First-principles data

formula; system; functional; remark; number of broken back bonds in the cell
4H-SiC(000-1) with one H on each top C atom, after adsorbing 6.1 HCl per nm²; 0.98 nm² cell; r²SCAN+rVV10; "a rebuilt layer, which a real surface needn't reach; on the hexagonally stacked one of this polytype's two terraces"; 6